First-principles data

Crystal	Method	Remark	Work of separation (WoS) [J/m²]
R-3m HgIn(01-12) on Fm-3m TbN(100)	r2SCAN+rVV10	this method failed a lab check: work of separation	0.952